HSE06 predicts that Sr2FeOsO6 in Fm-3m has a high-frequency dielectric constant ε∞ of 5.88, a refractive index n of 2.43, a refractive index anisotropy (Δn) of 0.000, a below-gap reflectance of 0.173 and an electronic contribution to the polarizability of 18.1 Å³ per formula unit.
r²SCAN+rVV10 gives ordered BaTe₀.₅Se₀.₅ in R3̄m, #166 (at 600 kelvin) a lattice heat conductivity of 2.5 W/(m·K), a lattice thermal conductivity without isotope scattering of 2.5 W/(m·K), a polycrystalline lattice thermal conductivity (100 nm grain size) of 2.1 W/(m·K), a thermal diffusivity due to phonons of 2.4 mm²/s, a volumetric heat capacity at constant volume of 1.04 MJ/(m³ K) and a Cv-weighted anharmonic phonon linewidth as % of frequency of 2.7.